Q: What does AMSET without the carriers' screening of phonons (r2SCAN's bands fitted to HSE06's, with spin-orbit coupling) give for Na2SiS3 [Cmc21]?
A: The relative contribution of polar optical phonons to electron scattering in the pure crystal at 600 K is 96 %, the ratio of the maximum n-type power factor along the best axis to the worst-axis power factor at the same carrier concentration (AMSET, 600 K) is 3.8, the AMSET-calculated best-axis power factor (PF) at 600 K, maximized over electron concentration is 7.4 μW/(cm K²), the electrical conductivity at an electron concentration of 10¹⁹ cm⁻³ and 600 K (AMSET) is 4 S/cm and the μn from AMSET at 600 K and 10¹⁹ electrons/cm³ is 3 cm²/(V s).